In experiments on La2Al2O6 (R-3c), the formation enthalpy is -3588 kJ/mol (298 K). According to PBEsol, trigonal LaAlO<sub>3</sub> (space group P3m1) has an enthalpy of formation of -2.82 eV atom⁻¹. Experiment gives VO2 (P21/c) a formation enthalpy of -713 kJ/mol (298 K). According to PBE, CaCl2-type VO2 (space group Pnnm) has an enthalpy of formation of -2.37 eV atom⁻¹. At the PBEsol level, monoclinic WPdSi (space group Cm) shows an enthalpy of formation of -0.16 eV atom⁻¹. At the LAK level, AlNO4 (space group P3121) (remark: doubtful: it includes the strain energy of another functional's geometry) shows an enthalpy of formation of -1.13 eV atom⁻¹. According to PBE, rhombohedral Cd<sub>2</sub>SnGeO<sub>6</sub> (space group R3) has an enthalpy of formation of -1.40 eV atom⁻¹. According to r2SCAN, Mo3WS8 (space group P-6m2) (remark: doubtful: it includes the strain energy of another functional's geometry) has an enthalpy of formation of -0.95 eV atom⁻¹. According to optB86b-vdW, TiNbCo6 (space group P-6m2) (remark: doubtful) has an enthalpy of formation of -0.25 eV atom⁻¹. At the revPBE level, monoclinic Ta<sub>4</sub>Co<sub>7</sub>Ag (space group C2/m) shows an enthalpy of formation of 0.01 eV atom⁻¹. Experiment gives NaSb (P21/c) a formation enthalpy of -66.2 kJ/mol. At the AM05 level, cubic NaSb (space group Fm-3m) (remark: doubtful: it includes the strain energy of another functional's geometry) shows an enthalpy of formation of 0.30 eV atom⁻¹. At the PET-OMAD-S (machine-learned potential) level, hexagonal TiMoS<sub>4</sub> (space group P-6m2) (remark: doubtful: it includes the strain energy of another functional's geometry) shows an enthalpy of formation of -1.09 eV atom⁻¹. According to SevenNet-l3i5 (machine-learned potential), rhombohedral Li<sub>3</sub>NbTe<sub>3</sub>S (space group R3m) has an enthalpy of formation of -0.80 eV atom⁻¹. At the MACE-MPA-0 (machine-learned potential) level, trigonal Bi<sub>2</sub>InGaO<sub>6</sub> (space group P-3m1) shows an enthalpy of formation of -1.24 eV atom⁻¹.